1. perovskite-type KNbO3, (111) film at +2% biaxial strain, space group Cm: G0W0@PBEsol on r2SCAN+rVV10 geometries (remark: not checked against measurements) calculated band gap 4.1 eV
2. monoclinic P21/c phase of HfO2 with 3.12 cat.% Sr, a compensating O-vacancy site fraction of 1.56% and an uncompensated one of 3.12%, stress-free, one quasi-random Hf31SrO61 cell: DFT (LDA) (remark: not checked against measurements) energy relative to the polar Pca21 phase -28.2 meV per formula unit
3. 4H-SiC (P63mc), aluminum at the silicon position next to interstitial fluorine, on the hexagonal site of Si, net spin 0 μB at charge 0 and 1 μB at charge -1, in a metastable form at charge 0: hybrid DFT (HSE06) (remark: one charge is never the lowest (negative U); the carrier changes its orbital on the way; one vibration describes it poorly; from an extrapolated curve; such barriers missed their lab check, and real ones can be far lower) classical capture barrier from the configuration-coordinate curves (electron capture at charge 0) 1.08 eV
4. gaseous Co(iPr-amd), name: (N,N'-diisopropylacetamidinato)cobalt: G0W0@ωB97X-D3(BJ)//ωB97X-D3(BJ) (remark: not checked against measurements) binding energy of occupied level 13 (counted from the highest, with levels of like energy grouped) 10.9 eV, binding energy of occupied level 14 (counted from the highest, with levels of like energy grouped) 11.0 eV, binding energy of occupied level 15 (counted from the highest, with levels of like energy grouped) 11.8 eV, binding energy of occupied level 16 (counted from the highest, with levels of like energy grouped) 11.8 eV, binding energy of occupied level 17 (counted from the highest, with levels of like energy grouped) 12.2 eV, binding energy of occupied level 18 (counted from the highest, with levels of like energy grouped) 12.5 eV
5. H3PO4-induced Sb-O bond rupture in aqueous solution for Sb(OH)2-OSb(OH)2, a cluster mimic of the native oxide of III-V compounds of Sb, 3 further explicit waters, etchant at 1 mol/L, an alternative to the lowest path found, associative path: r2SCAN-D4/SMD//B3LYP-D4 (remark: this method missed its lab check; rough, as a constrained structure stands in for a saddle) Gibbs energy barrier at 25 °C (largest rise from the reactants or any minimum reached first) 29.1 kJ/mol
6. α-cristobalite SiO2(101) with 4.9 single silanols per nm², loss peak (mostly the O-H stretch of hydrogen-bonded OH bonded to Si; the lower in wavenumber of 2 such) in the infrared difference spectrum (after less before, reacting groups only, field normal to the surface, 20 cm-1 line width) of the step Sn-O-H* + HfCl4 → Sn-O-HfCl3* + HCl (earlier: SnCl4 binds at O-H and loses Cl as HCl, then H2O replaces the grafted group's Cl with OH, releasing HCl (three times)), 1.6 nm² cell: r2SCAN+rVV10 (remark: such values missed their lab check in r2SCAN+rVV10; the product may have lower forms) harmonic wavenumber 3368 cm-1
7. polar orthorhombic (Pca21) Hf0.5Zr0.5O2 with Ce on 12.5% of the cation sites, clamped to the polar phase's (001) plane at +2% biaxial strain, in its own lowest orientation, one quasi-random Hf14Zr14Ce4O64 cell: DFT (r2SCAN) (remark: not checked against measurements) energy relative to the polar Pca21 film -12.8 meV per formula unit
8. non-crystalline Ga-Zn oxide of metal composition Ga:Zn = 1:2, O atom (of a hydroxyl; neighbours Ga at 1.90 Å (which has 4 O), Zn at 2.04 Å (4 O), Zn at 2.26 Å (5 O); H at 1.011 Å; 1.01 Å from the defect) at interstitial H (charge +1; as a hydroxyl; nearest metals Zn at 2.3 Å, Zn at 2.5 Å, Ga at 2.6 Å, Zn at 2.8 Å and Zn at 2.9 Å): LAK with a full core hole on r2SCAN geometries (remark: such values missed their lab check; a learned potential made the glass) shift of the onset of the O K-edge absorption (relative to the same atom without the defect) 1.43 eV, shift of the centroid of the O K-edge absorption (relative to the same atom without the defect) 1.02 eV
9. hydrolytic ring opening of the silicon nitride model cluster SiF2NH(SiH2NH)2 at the Si–N bond of SiF2-NH with H3PO4 assistance in aqueous solution, 3 further explicit waters, etchant at 1 mol/L, associative path: ωB97M-V/SMD//B3LYP-D4 (remark: this method missed its lab check; ωB97M-V's Si-N barriers are far below those from measured etch rates) Gibbs energy barrier at 25 °C (largest rise from the reactants or any minimum reached first) 76.5 kJ/mol, log10 of the Eyring rate per bond in s⁻¹ (25 °C, 1 mol/L of etchant) -0.6
10. a single F adatom on Os(0001): r2SCAN+rVV10 distance to the nearest Os atom (at its lowest site) 1.93 Å, height above the clean surface's outermost atom (at its lowest site) 1.98 Å, Bader charge (at its lowest site) -0.62 e, magnitude of its Hirshfeld spin moment (at its lowest site) 0.00 μB
11. H/Si(111) at a coverage of one H on every top-layer Si atom, etch step (*Si)SiI3 + HF(g) → *SiH + SiI3F(g) (HF breaking the last Si-Si back bond), 1.15 nm² cell: transition-state theory on RPBE//r2SCAN+rVV10 (remark: r2SCAN+rVV10 missed its lab check on barriers; a lower path may exist) log10 of the rate of crossing the barrier in s⁻¹ (from the gas at 1 Torr, per free site, 25 °C) -27.7, log10 of the rate of crossing the barrier in s⁻¹ (from the gas at 1 Torr, per free site, 250 °C) -14.6, log10 of the rate of crossing the barrier in s⁻¹ (from the gas at 1 Torr, per free site, 600 °C) -7.5
12. the reaction Si3H8* → SiH3SiH2* + SiH3* on Si-terminated MnP-type RhSi(011) (axes b < a < c) precovered with 4.4 CH2CHCH2 per nm², 1.58 nm² cell: RPBE//rev-vdW-DF2 (remark: not checked against measurements; the layer rearranges into a higher form than its reference, and a lower one may exist) reaction energy (each species adsorbed separately) -0.03 eV
13. zinc-blende GaAs (F-43m), interstitial Ta, charge +2, spin 3/2, about Td symmetry, nucleus: As with 4 Ga at 2.37 to 2.47 Å, 5.05 Å from the atom with the most spin, mean of 4 alike: PBEsol on HSE06 geometries (remark: the isotropic part lacks core polarization; in a test radical the isotropic part was over 25% off the all-electron value) isotropic ⁷⁵As hyperfine coupling a 12.6 MHz, axial ⁷⁵As hyperfine coupling b (A∥ = a + 2b) 0.67 MHz
14. gas-phase protonolysis Rh(Me-amd)(CO)2 + N2H4 → Rh(NH2NH)(CO)2 + HMe-amd, HMe-amd: N,N'-dimethylacetamidine, Me-amd: N,N'-dimethylacetamidinate: ωB97X-D3(BJ) Rh-N distance (new bond in the first product) 2.01 Å, Rh-N Mayer bond order (new bond in the first product) 1.17, Hirshfeld charge on the Rh in the first product 0.15 e, H-N distance (new bond in the second product) 1.00 Å, H-N Mayer bond order (new bond in the second product) 0.97
15. protolytic ligand substitution of In(CH3)3(g) with HN(CH3)2(g) that produces In(N(CH3)2)(CH3)2(g) and releases CH4(g): transition-state theory with Eckart tunneling on CCSD(T)//ωB97X-D3(BJ) (remark: the same calculation in ωB97M-V missed its lab check on rates; its basis overbinds saddles with such heavy atoms, so the barrier is probably too low) log10 of the rate constant in cm³ molecule⁻¹ s⁻¹ (100 °C, high-pressure limit) -21.9, log10 of the rate constant in cm³ molecule⁻¹ s⁻¹ (200 °C, high-pressure limit) -20.6, log10 of the rate constant in cm³ molecule⁻¹ s⁻¹ (300 °C, high-pressure limit) -19.6, log10 of the rate constant in cm³ molecule⁻¹ s⁻¹ (400 °C, high-pressure limit) -18.9
16. C transport along the coincidence interface of Ir(111) with TaN(0001) of WC type, N-terminated, matched at 16:13 surface cells, rotated by 13.9°, TaN strained by 2.7% and 2.7%: DFT (r2SCAN) (remark: this method missed its lab check; an idealized interface) activation energy including any defect formation (along [-101]) 1.68 eV, activation energy including any defect formation (along [1-21]) 1.68 eV, activation energy in the easiest direction minus the bulk's 0.13 eV, activation energy in the easiest direction minus the bulk's, plus the segregation energy -1.89 eV